DFT results

| Formula | Symmetry | Case | Theory | Result |
|---|---|---|---|---|
| intermetallic Au3Cu | P21/m | - | DFT (r2SCAN) | mean density of states in a window of roughly ±0.4 eV centred on E_F 0.276 states/eV per atom; energy difference ΔE with respect to the Pmmn phase -5.16 meV/atom |
| intermetallic La2CoGa8 | P4/mmm | +2% uniaxial strain along [100], other dimensions held | optB88-vdW | mean density of states in a window of roughly ±0.4 eV centred on E_F 0.440 states/eV per atom |
| Mo2Pd2GeSi | Pmc21 | - | AM05 | mean density of states in a window of roughly ±0.4 eV centred on E_F 0.782 states/eV per atom |
| Ba2SrY3Ag3Sn3 | Imm2 | +2% biaxial strain in the (100) plane, other dimensions held | DFT (r2SCAN) | mean density of states in a window of roughly ±0.4 eV centred on E_F 0.527 states/eV per atom; strain energy 6.791 meV/atom; mean biaxial stress (tension positive) 1.776 GPa |
| calcium iridium cobalt silicide (CaIrCoSi2) | F222 | F222 order | DFT-PBEsol | mean density of states in a window of roughly ±0.4 eV centred on E_F 0.418 states/eV per atom; ΔE relative to the I-4m2 configuration -1.227 meV/atom |
| intermetallic Nb4Co3Ni3Cu2 | Pm | -1.6% biaxial strain in the (001) plane | DFT (r2SCAN) | mean density of states in a window of roughly ±0.4 eV centred on E_F 1.135 states/eV per atom; strain energy 8.501 meV/atom; mean biaxial stress (tension positive) -6.921 GPa |
| VSiC2 | P3m1 | +0.5% uniaxial strain along [11-20] | OFR2 | mean density of states in a window of roughly ±0.4 eV centred on E_F 0.370 states/eV per atom |
| aluminum tantalum carbide (Al2TaC2) | C2/m | C2/m order | TASK | mean density of states in a window of roughly ±0.4 eV centred on E_F 0.248 states/eV per atom |